r2SCAN meta-GGA gives Bi$_2$O$_9$Pm$_4$ [C2/m, #12] (remark: 4f levels left out) a computed energy band gap of 1.4 eV.